PBEsol ΔSCF on r2SCAN geometries run on rhombohedral perovskite AlLaO3, strontium replacing lanthanum paired with fluorine replacing oxygen (Sr_La–F_O), charge 0, atom: Sr with 1 F at 2.54 Å, 11 O at 2.61 to 2.83 Å and 2 Al at 3.22 Å, part of the defect (remark: such values missed their lab check, which had only other elements) finished: Sr 3d XPS chemical shift vs. Sr on the La site (q = -1) = 0.28 eV
DFT (PBEsol) run on polar orthorhombic (Pca21) ZrO2 with Sc on 12.5% of the cation sites and compensating vacancies on 3.12% of the O sites, (001) film with εxx = εyy = +2% in the film plane, one Zr28Sc4O62 SQS supercell, homogeneous reversal, former spacer layers carrying the polarization afterwards and former polar layers acting as spacers (remark: not checked against measurements; the polar phase is strongly distorted) finished: energy of the switched state referenced to the as-built state, dopants staying on the same sites = 19.3 meV per formula unit, Ps along c (ΔP/2) = 34.5 μC cm⁻²
r2SCAN on HSE06 geometries run on zinc-blende BN, hydrogen interstitial paired with a boron vacancy (H_i–V_B), charge -1, spin 1/2, about Cs symmetry, nucleus: N with 3 B at 1.48 to 1.50 Å, 2.77 Å from the atom with the most spin, mean of 2 alike (remark: in a test radical the isotropic part was over 25% off the all-electron value) finished: isotropic part of the nitrogen-14 hyperfine tensor = 10.9 MHz, dipolar hyperfine coupling T of ¹⁴N (A∥ = A_iso + 2T) = 5.24 MHz
HISS run on Si, sulfur at a substitutional site paired with sulfur at a substitutional site (S_Si–S_Si), net magnetization 1 μB (q = +1), 0 μB (q = 0) (remark: depends on the cell's size; such values missed their lab check) finished: FWHM at 0 K of the luminescence from electron capture by a centre of charge +1 = 0.04 eV, FWHM at 0 K of the luminescence from hole capture by a centre of charge 0 = 0.04 eV
DFT (r2SCAN) run on amorphous Ga-Zn oxide (Ga:Zn = 1:5), O atom (bonded to 4 Zn at 1.92 to 2.12 Å), defect-free, quenched sample 3 (remark: such values missed their lab check; a learned potential made the glass) finished: C_Q (e²qQ/h) of ¹⁷O = 3.62 MHz, electric field gradient asymmetry parameter = 0.87
hybrid DFT (HSE06) run on N-vacancy defect near the interface between HfO2 and GaN(0001), 0.9 Å into the GaN from interface 2 (N-face (000-1) GaN against HfO2), site bonded to 3 Ga + 1 Hf (remark: one site in one model; the defect moves or rebonds away from this site; this method missed its lab check) finished: Fermi contact coupling of 177Hf at the atom carrying the most spin, charge state +2 = 170.4 MHz
r2SCAN+rVV10 run on β-Ga2O3(010), hydroxylated, terminal OH 5.8 nm⁻², bridging OH 5.8 nm⁻², reaction OH* + MeOH → OMe* + H2O (surface group's replacement), 1.37 nm² supercell (remark: not checked against measurements) finished: adsorption energy before reaction (negative if bound) = -1.04 eV, reaction energy with both reactants and products at infinite separation = 0.00 eV, pre-desorption reaction energy, from separated reactants to adsorbed products = -0.64 eV, energy needed to release the adsorbed product into the gas phase = 0.64 eV
DD-PBE0 on HSE06 geometries run on alpha-quartz SiO2 in P3221, Al on Si's site next to Hf on Si's site, charge 0, spin 1/2, about C1 symmetry, nucleus: Al with 4 O at 1.68 to 1.79 Å, part of the defect, 1.79 Å from the atom with the most spin (remark: HSE06, which gave the structure, may spread the hole too far) finished: aluminum-27 nuclear quadrupole coupling eQV_zz/h = 15.6 MHz, net spin within the atom's Voronoi cell = -0.013 electrons
rev-vdW-DF2//r2SCAN+rVV10 run on GaN(0001) with every outermost Ga singly capped (NH2:NH3 = 3:1), etch step *Ga + *NH2 + HCl(g) → *Ga-Cl + NH3(g) (HCl turning NH2 into NH3), 1.05 nm² supercell (remark: not checked against measurements; a higher saddle may lie on the way; the polar slab has an unscreened field; the saddle covers only a later part of the step; the saddle covers only part of the step; the saddle may be that of another motion) finished: reverse reaction barrier with the products still adsorbed = 1.02 eV
DD-RSH-CAM run on tetragonal O4SnZn2 in P4_122, nickel replacing zinc (Ni_Zn), at the 4a Wyckoff position with 6 O nearest neighbours, average distance 2.13 Å (remark: a further charge may be stable; this method missed its lab check) finished: highest stable charge state = 2 e, lowest thermodynamically stable charge state = 0.00 e
r2SCAN+rVV10 run on unsupported (101) nanosheet comprising 4 cationic layers of orthorhombic Pca21-Hf0.5Zr0.5O2, clean slab, c as the polar axis, Hf layers alternating with Zr layers (remark: not checked against measurements; it may have no barrier to the lower form; only metastable) finished: ΔE_vac (P+ surface minus P− surface) = -0.95 eV
hybrid DFT (HSE06) run on monoclinic ZrO2 in P21/c, S on O's site, charge -1, spin 1/2, on the O site with 3 Zr at a mean 2.09 Å, about C1 symmetry, nucleus: Zr with 6 O at 2.15 to 2.29 Å and 1 S at 2.42 Å, with the most spin (remark: hardly checked against measurements for such a metal; the orbital term is left out, and may be large; the isotropic part lacks core polarization) finished: axial hyperfine parameter b of ⁹¹Zr (defined by A∥ = a + 2b) = 9.69 MHz
DFT (PBEsol) run on OH/H-terminated AlN(10-10) (one OH on each surface Al, one H on each surface N), band of the bend of OH bonded to Al and Hf (the lower in wavenumber of 2 such; one mode per cell) at the reacting site after the step O-H* + Hf(NMe2)4 → O-Hf(NMe2)3* + HNMe2, 0.9 nm² surface cell (remark: not checked against measurements; the product may have lower forms; less sure, as it couples to atoms that were held; rough, from few k-points) finished: IR band intensity per simulation cell (sum over both field directions parallel to the surface) = 160 km/mol
PBEsol on r2SCAN geometries run on tetragonal Al3Nb in I4/mmm, bismuth diffusing by the vacancy mechanism, substitutional on the Al site, paired with V_Al (remark: not checked against measurements) finished: solute–vacancy binding energy (positive = attractive) = 0.83 eV
DD-r2SCAN run on cubic Y2O3 in Ia-3, Ca on Y's site next to Ca on Y's site, in its lowest form at each charge (remark: not checked against measurements) finished: Ω_rel at q = 0 = 7.1 Å3, lowest (most negative or least positive) strain derivative of the formation energy among defect orientations, (001) biaxial tension, q = 0 = -191 meV/%, largest (most positive or least negative) strain derivative of the formation energy among defect orientations, (001) biaxial tension, q = 0 = -5 meV/%, lowest slope of formation energy vs. tensile strain among defect orientations, uniaxial stress along [110], charge 0 = -92 meV/%, highest slope of formation energy vs. tensile strain among defect orientations, uniaxial stress along [110], charge 0 = 27 meV/%
r2SCAN+rVV10 run on Cl-covered Si(110), neutral N atom on Si's site, 1.25 nm² cell (remark: includes a rearrangement of the surface; includes the strain of a crowded layer; the dopant has lost some of that site's bonds) finished: mean bond distance from N in the top atomic layer to neighbouring host atoms = 1.80 Å